Rb$_2$ZrF$_6$ [P$\bar{3}$m1] by r²SCAN0 (remark: the highest polar mode's) → TO phonon wavenumber at the Brillouin zone centre 511 1/cm
anatase TiO$_2$ [I4$_1$/amd] by LDA (remark: the highest polar mode's) → TO phonon wavenumber at the Brillouin zone centre 441 1/cm
cubic diamond (C) by SCAN → TO phonon wavenumber at the Brillouin zone centre 1343 1/cm, ν$_{LO}$(Γ) 1343 1/cm [experimental value: zone-centre TO phonon = 1332.4 cm⁻¹ (diamond, type IIb, first-order Raman peak, TO and LO degenerate, Raman scattering), zone-centre LO phonon = 1331 cm⁻¹ (diamond, Raman)]
trippkeite CuAs$_2$O$_4$ by r2SCAN (remark: the highest polar mode's) → TO phonon wavenumber at the Brillouin zone centre 749 1/cm
NaCl-type YbTe by vdW-DF2 → TO phonon wavenumber at the Brillouin zone centre 92.9 1/cm [experimental value: zone-centre TO phonon = 98 cm⁻¹ (IR)]
scheelite-type BaWO4 [I41/a] by PBE (remark: the highest polar mode's) → TO phonon wavenumber at the Brillouin zone centre 784 1/cm
alpha-Sn [Fd-3m] by r²SCAN+D4 → TO phonon wavenumber at the Brillouin zone centre 191 1/cm, ν$_{LO}$(Γ) 191 1/cm [experimental value: zone-centre TO phonon = 5.973 THz (α (diamond)), zone-centre LO phonon = 197 cm⁻¹ (α-Sn, diamond structure, degenerate with TO)]
rock-salt CrN by PBE0 → TO phonon wavenumber at the Brillouin zone centre 417 1/cm
chalcopyrite ZnGeP$_2$ by r²SCAN+D4 (remark: the highest polar mode's) → TO phonon wavenumber at the Brillouin zone centre 400 1/cm
NiWO$_4$ [P2/c] by revPBE (remark: the highest polar mode's) → TO phonon wavenumber at the Brillouin zone centre 793 1/cm
HgCl [I4/mmm] by PBEsol (remark: the highest polar mode's) → TO phonon wavenumber at the Brillouin zone centre 234 1/cm
Mg$_2$Si [Fm$\bar{3}$m] by HSE06+D3 → TO phonon wavenumber at the Brillouin zone centre 308 1/cm [experimental value: zone-centre TO phonon = 271 cm⁻¹ (300 K, dispersive Fourier reflection spectroscopy)]
NaCl-type YbS by revTPSS → TO phonon wavenumber at the Brillouin zone centre 245 1/cm [experimental value: zone-centre TO phonon = 195 cm⁻¹ (300 K)]
B3 AlP by SCAN → TO phonon wavenumber at the Brillouin zone centre 443 1/cm [experimental value: zone-centre TO phonon = 54.5 meV, or 440 cm⁻¹ (zincblende)]
zinc-blende GaP [F$\bar{4}$3m] by PBEsol → TO phonon wavenumber at the Brillouin zone centre 357 1/cm [experimental value: zone-centre TO phonon = 367 cm⁻¹ (300 K)]
huebnerite manganese tungstate by HSE06+D3 (remark: D3 may have made this false; the highest polar mode's) → TO phonon wavenumber at the Brillouin zone centre 887 1/cm
rock-salt KBr [Fm-3m] by RPBE → TO phonon wavenumber at the Brillouin zone centre 82.9 1/cm [experimental value: zone-centre TO phonon = 117 cm⁻¹]
zinc-blende SiC by r²SCANh → TO phonon wavenumber at the Brillouin zone centre 808 1/cm [experimental value: zone-centre TO phonon = 796.2 cm⁻¹ (cubic, 298 K, Raman scattering)]
B1 LaS by SCAN → TO phonon wavenumber at the Brillouin zone centre 257 1/cm
double perovskite Ba$_2$MgWO$_6$ [Fm$\bar{3}$m] by r²SCAN+D4 (remark: the highest polar mode's) → TO phonon wavenumber at the Brillouin zone centre 597 1/cm